- F⁻-mediated scission of the Si-Si σ bond in SiH3-SiH3 in water (cluster model of silicon), no explicit water beyond the model, etchant concentration 1 mol·L⁻¹, associative mechanism: DLPNO-CCSD(T)/CBS//B3LYP-D4 plus ωB97M-V/SMD solvation (remark: this method missed its lab check; no saddle was found, so a constrained structure stands in for it; in ωB97M-V/SMD it lies below a neighboring minimum, so is no barrier from that side; with so few waters the separated reactants lie too high, so the etchant seems too reactive) Gibbs energy of the second transition state relative to the separated reactants (Si-Si breaks, 25 °C) 6.2 kJ/mol
- aqueous reaction of water with the SiO2 model cluster Si(OSiH3)(OH)2-OSiH3 that breaks the Si–O bond, associative mechanism, in pure water, 2 extra water molecules treated explicitly: PBE0-D3(BJ)/SMD//B3LYP-D4 (remark: this method missed its lab check; in ωB97M-V/SMD it lies below a neighboring minimum, so is no barrier from that side) Gibbs energy of the second transition state relative to the separated reactants (H transfer, 25 °C) 82.3 kJ/mol, Gibbs energy of the third transition state relative to the separated reactants (Si-O breaks and 2 H transfers, 25 °C) 83.9 kJ/mol
- aqueous hydrolysis of the germanium model compound GeH2(GeH3)-GeH3 at the Ge-Ge bond, direct mechanism in pure water, no adduct, 4 extra explicit H2O: PBE0-D3(BJ)/SMD//B3LYP-D4 (remark: this method missed its lab check; in ωB97M-V/SMD it lies below a neighboring minimum, so is no barrier from that side) Gibbs energy of the second transition state relative to the separated reactants (H transfer, 25 °C) 153.4 kJ/mol
- OH⁻ attack on a Si(GeH3)(OH)2-GeH3 cluster representing SiGe with Si–Ge bond rupture in aqueous medium, no explicit water beyond the model, etchant concentration 1 mol·L⁻¹, associative mechanism: LC-ωPBE-D3(BJ)/SMD//B3LYP-D4 (remark: this method missed its lab check; in ωB97M-V/SMD it lies below a neighboring minimum, so is no barrier from that side; with so few waters the separated reactants lie too high, so the etchant seems too reactive) Gibbs energy of the second transition state relative to the separated reactants (Si-Ge breaks, 25 °C) -39.0 kJ/mol
- H3PO4-promoted hydrolysis of the Si-O linkage of Si(OH)2F-OH in water, 1 M etchant, 3 more waters treated explicitly, associative channel: ωB97M-V/C-PCM//B3LYP-D4 (remark: this method missed its lab check; in ωB97M-V/SMD it lies below a neighboring minimum, so is no barrier from that side) Gibbs energy of the second transition state relative to the separated reactants (2 H transfers, 25 °C) 49.5 kJ/mol
- aqueous Si-Cl bond breaking on post-halogen-etch Si (SiH(SiH3)2-Cl cluster) with HF as the attacking species, 1 M etchant, 3 more waters treated explicitly, associative channel: r2SCAN-D4/SMD//B3LYP-D4 (remark: this method missed its lab check; in ωB97M-V/SMD it lies below a neighboring minimum, so is no barrier from that side) Gibbs energy of the second transition state relative to the separated reactants (H transfer, 25 °C) -1.5 kJ/mol
- the aqueous cleavage of the Si-C bond of Si(OH)3-CH3 (a cluster model of a low-k organosilicate) by water, 6 further explicit waters, in pure water, dissociative path: PBE0-D3(BJ)/SMD//B3LYP-D4 (remark: this method missed its lab check; no saddle was found, so a constrained structure stands in for it) Gibbs energy of the second transition state relative to the separated reactants (Si-O forms, 25 °C) 129.2 kJ/mol
- F⁻ attack on a Sn(OH)3-OSn(OH)3 cluster representing SnO2 with Sn–O bond rupture in aqueous medium, 6 extra explicit H2O, [etchant] = 1 M, incoming ligand coordinates to the metal first: r2SCAN-D4/SMD//B3LYP-D4 (remark: this method missed its lab check; no saddle was found, so a constrained structure stands in for it; includes the metal's uptake of water; the metal may hold too few waters; forms with a further bridge, which can be much lower, were left out) Gibbs energy of the second transition state relative to the separated reactants (Sn-O breaks, 25 °C) -107.1 kJ/mol